Calculated properties

Compound	Space group	Case	Theory	V/N [Å³/atom]
Pb7S3SeTe3	R3m, no. 160	(10-10)-plane biaxial strain: -3%	SevenNet-0 (machine-learned potential)	30.2
Pb2CdSnS4	R-3m	-	HISS	24.2
CY3	R-3m, no. 166	-	MACE-MPA-0 (machine-learned potential)	26.0
Ga2Mo	P6222, no. 180	(0001)-plane biaxial strain: -0.75%	PET-OMat-S (machine-learned potential)	17.8